DFT-r2SCAN gives the recoil ejection of Cl from the surface of clean Ru(0001) + 11.9 Cl/nm² (outermost Cl atom with 1 Cl-Ru bond to the surface, recoil along the outward surface normal, 0.76 nm² cell, 0 K) (remark: this method missed its lab check on differences between elements' cohesive energies) a frozen-atom removal energy (to take neutral Cl far away with every atom frozen) of 2.85 eV.
HSE06 on r²SCAN+rVV10 geometries predicts that an m-ZrO2 (011) slab in vacuum (P21/c, 8 cation layers) (O-to-N exchange at 3:2, 1× per face per 38 Å² cell) (remark: this method missed its lab check; the k-mesh can miss a band edge) has an ionisation energy (from the bulk band edge, mean of both faces) of 6.42 eV.
transition-state theory on optB88-vdW//r²SCAN+rVV10 predicts that the reaction MoCl5 → MoCl5* (between the inhibitors) at a full inhibitor layer of aniline (bound by aniline → C6H6N* + ½ H2; 4.5 per nm²) on bare TiN(100) slab (1.78 nm² supercell, gas pressure 10 Pa) (remark: not checked against measurements; from a constrained structure, not a true saddle; the top may be a constrained point on the way into the layer; with estimated vibrations) has a log10 of the reverse rate constant in s⁻¹ (400 °C) of 1.6.
HSE06 on r²SCAN geometries predicts that a Ga atom (bonded to 4 O; 3.59 Å from the defect) at an O vacancy holding one H (charge +1; as H on metal; the missing O was bonded to 2 In and 1 Ga; nearest metals Ga at 1.5 Å, In at 2.2 Å, In at 2.7 Å, Ga at 3.5 Å and Ga at 3.6 Å) in amorphous InGaZnO4 generated with a cooling rate of 270 K/ps (remark: such values missed their lab check; a learned potential made the glass) has a quadrupole coupling C_Q of ⁷¹Ga of -11.5 MHz.
r²SCAN+rVV10 predicts that antipolar orthorhombic (Pbca) ZrO2 with Y on 6.25% of the cation sites and compensating vacancies on 1.56% of the O sites (clamped to the polar phase's (001) plane at 0% biaxial strain, in its own lowest orientation, one quasi-random Zr30Y2O63 cell) has an effective coordination number of Y of 6.4, a mean bond length of Y of 2.256 Å, an effective coordination number of Zr of 6.7, a mean bond length of Zr of 2.146 Å, an effective coordination number of O of 3.4 and a mean bond length of O of 2.148 Å.
transition-state theory on r²SCAN+rVV10 (no better than guessing on published processes) gives the initial uptake of tricarbonyl(1,3-cyclohexadiene)ruthenium after the inhibitor acetylacetone (enol) (100 Pa; a full layer wherever it stays) on bare (100)-oriented TiN relative to amorphous Si3N4 with surface group densities of 4.3 nm⁻² for NH2 and 4.3 nm⁻² for NH (gas-phase precursor at a pressure of 10 Pa) (remark: this method missed its lab check on sticking probabilities; first steps on ideal surfaces, not a film's selectivity; one patch of a glass that a learned potential made; the slab has a lower form; this approach missed its lab check on selectivity; uptake on TiN(100) may be too low) a log10 of the uptake rate on TiN(100) over that on Si3N4 (150 °C) of -22.9, a log10 of the uptake rate on TiN(100) over that on Si3N4 (250 °C) of -19.0 and a log10 of the uptake rate on TiN(100) over that on Si3N4 (350 °C) of -16.3.
DFT-PBEsol predicts that Hf0.5Zr0.5O2 in the polar orthorhombic Pca2_1 structure with Y replacing 6.25% of the cations and O vacancies on 1.56% (compensating) and 1.56% (uncompensated) of the O sites (unstressed, one Hf15Zr15Y2O62 special quasi-random structure, single-domain, long axis labelled 1, positive 3 along the polarization relative to the fluorite parent phase) (remark: not checked against measurements) has a piezoelectric constant e33 of -1.49 C/m², a piezoelectric constant e31 of -1.21 C/m², a piezoelectric constant e32 of -1.49 C/m², a piezoelectric constant e15 of -0.20 C/m² and a piezoelectric constant e24 of 0.61 C/m².
transition-state theory on RPBE//r²SCAN+rVV10 gives the reaction H* + H* → H2(g) (recombinative desorption) at the two atoms of one dimer (Si-H and C-H) on H-covered Si(001)-2×1 (2.36 nm² cell) (remark: r2SCAN+rVV10 missed its lab check on barriers) a log10 of the rate constant of crossing the barrier in s⁻¹ (400 °C) of -7.6, a log10 of the rate constant of crossing the barrier in s⁻¹ (600 °C) of -2.8, a log10 of the rate constant of crossing the barrier in s⁻¹ (800 °C) of 0.3 and a log10 of the rate constant of crossing the barrier in s⁻¹ (1000 °C) of 2.4.
r²SCAN+rVV10 gives the initially bare anatase TiO2(101) surface at an adsorbed HF coverage of 0.9 nm⁻² (1.16 nm² surface cell) a mean Bader charge (added F bonded to 1 Ti) of -0.65 e and a mean F-Ti bond length (added F bonded to 1 Ti) of 1.793 Å.
r²SCAN+rVV10 predicts that the reaction nPrCOOH → C4H7O2* + H* (by O-H scission, opening one of the surface's Si-O bonds; nPrCOOH = butanoic acid) on amorphous SiO2 with 4.1 OH/nm² (1.45 nm² supercell) (remark: one patch of a glass that a learned potential made; the slab has a lower form) has a length of the new H-O bond in the product of 0.97 Å and a length of the new O-Si bond in the product of 1.62 Å.
a collision-limit estimate on r²SCAN-D4//PBE0-D3(BJ) gives the gas-phase reaction Hf(NHMe)(OMe)3 → Hf(OMe)3 + NHMe (remark: not checked against measurements) a log10 of an upper bound on the high-pressure rate constant in s⁻¹ (200 °C) of -20.5, a log10 of an upper bound on the high-pressure rate constant in s⁻¹ (300 °C) of -13.3 and a log10 of an upper bound on the high-pressure rate constant in s⁻¹ (400 °C) of -8.3.
DFT-r2SCAN predicts that Pt substituting for Ir at the unstable stacking fault for 1/6[11-2] slip on (111) in Ir (Fm-3m) (remark: not checked against measurements) has a segregation energy (on the site nearest the fault plane, negative if bound) of -0.173 eV and a change in the fault energy per 1% of sites (estimated for a dilute random solution) of -5.4 mJ/m².
r²SCAN-D4/SMD//B3LYP-D4 with no outer waters and a literature proton hydration energy predicts that the reaction [LaF(H2O)8]²⁺ ⇌ [LaF(OH)(H2O)6]⁺ + H2O + H⁺ in aqueous solution (remark: the same calculation in ωB97M-V/SMD missed its lab check; the method's mean absolute error on like measurements is 4.0 log units) has a pKa at 25 °C of 13.7.
PBEsol ΔSCF on r²SCAN geometries gives a W atom (bonded to 1 O at 2.05 Å and 10 W at 2.64 to 3.14 Å; in the electrode's outer plane) in a stack of W(110)–monoclinic HfO2(010)–W(110) junction with O added at an areal density of 5.6 nm⁻² (remark: atoms' shifts narrowly missed their lab check; one small model of the interface) a core-level W 4f7/2 binding energy (from the Fermi level, calibrated to one measured line) of 31.02 eV, a core-level W 4f binding-energy shift (relative to the mean line inside the electrode) of -0.12 eV, an initial-state part of the W 4f shift (relative to the mean line inside the electrode) of -0.01 eV and a final-state (screening) part of the W 4f shift (relative to the mean line inside the electrode) of -0.11 eV.
LAK + Boltzmann transport with a constant mean free path predicts that LaRu3B2 (P6/mmm) (r2SCAN-optimized geometry) (remark: the same calculation in r2SCAN missed its lab check) has an ordinary weak-field Hall coefficient at 295 K (negative if electron-like) (field along a) of 0.810 ×10⁻¹⁰ m³/C, an ordinary weak-field Hall coefficient at 295 K (negative if electron-like) (field along c) of 0.517 ×10⁻¹⁰ m³/C and an ordinary weak-field Hall coefficient at 295 K (negative if electron-like) (averaged over directions) of 0.712 ×10⁻¹⁰ m³/C.
HSE06 on r²SCAN+rVV10 geometries predicts that As-doped 2H-MoS2 (P63/mmc) with 2.08% of S sites substituted (7.7×10²⁰ cm⁻³) (bulk layered structure, periodically repeated neutral impurities, r2SCAN+rVV10 lattice of the pure host, spin-orbit coupling not included) (remark: this method missed its lab check) has an optical effective mass of the holes of 0.801 m_e and a unscreened plasma energy of 1.15 eV.
DFT-HSE06 predicts that an oxygen divacancy in sinoite (Si2N2O) (charge +1, spin 1/2, about Cs symmetry, nucleus: Si with 1 O at 1.63 Å and 3 N at 1.72 to 1.75 Å, 2.99 Å from the atom with the most spin, mean of 2 alike) (remark: this charge is never the stable one; the isotropic part lacks core polarization) has a principal ²⁹Si hyperfine value (smallest in size) of -6.53 MHz, a principal ²⁹Si hyperfine value (middle in size) of -6.79 MHz and a principal ²⁹Si hyperfine value (largest in size) of -9.36 MHz.
transition-state theory on optB88-vdW//r²SCAN+rVV10 gives the reaction aniline → C6H6N* + H* (by C-H scission) on bare NiAl(110) slab (0.92 nm² supercell, gas pressure 10 Pa) (remark: r2SCAN+rVV10 missed its lab check on sticking probabilities; assumes that the H is carried off; with estimated vibrations) a log10 of the net rate per site in s⁻¹, ignoring competing reactions (150 °C) of -3.5, a log10 of the net rate per site in s⁻¹, ignoring competing reactions (250 °C) of -3.0, a log10 of the net rate per site in s⁻¹, ignoring competing reactions (350 °C) of -2.6 and a log10 of the net rate per site in s⁻¹, ignoring competing reactions (450 °C) of -2.3.
DFT-r2SCAN gives a pair made of Si-site B and a Si-on-N antisite in β-Si3N4 (charge state +1, C1 symmetry) a mean distance from B to 3 N neighbours (for the defect's B) of 1.528 Å and a net spin moment of 1 μB.
CCSD(T)//ωB97X-D3(BJ) predicts that the Ag⁻ + OH channel in DEA to Ag(OH) in the gas phase (remark: not checked against measurements) has a thermochemical threshold energy at 0 K of 1.11 eV.
DFT-PBEsol predicts that the band of the O-H stretch of OH bonded to Al (3 modes per cell) on amorphous Al2O3 with 7.2 OH per nm² (1.1 nm² cell) (remark: not checked against measurements; one small patch, and a learned potential made the glass) has an infrared intensity (per cell, field normal to the surface) of 46 km/mol.
r²SCAN+rVV10 on rescaled rev-vdW-DF2 geometries predicts that Si-terminated IrSi(011) with one Ir atom 3.5 Å below the surface replaced by N (cell edges b₀ < a₀ < c₀, N sits off the site in the optimized structure) (remark: the same calculation in rev-vdW-DF2 missed its lab check on pure metals; a whole plane shifted sideways, so it may depend on the slab's size) has a substitution energy (N taken from gaseous NH3 minus 3/2 H2, Ir returned to solid Ir) of 2.76 eV.
B2GP-PLYP-D3(BJ)//ωB97X-D3(BJ) predicts that the gas-phase dissociative electron attachment e⁻ + MoO2Cl(OMe) → MoO2Cl + OCH3⁻ (remark: not checked against measurements) has a thermochemical threshold energy at 0 K of 2.85 eV.
r²SCAN+rVV10 gives a surface W atom (bonded to 10 W, and to C and Mo of the adsorbate; level with the adsorbate-free surface's top heavy atom; one of 2 alike) beside the adsorbed product of the step Mo(CO)6 → Mo(CO)5* + CO* on bare W(110) slab (coverage = 0.88/nm2) (remark: the product may have lower forms) a shortest bond length W-W of 2.69 Å, a longest bond length W-W of 3.29 Å, a bond length W-C (to the adsorbate) of 2.32 Å and a bond length W-Mo (to the adsorbate) of 2.81 Å.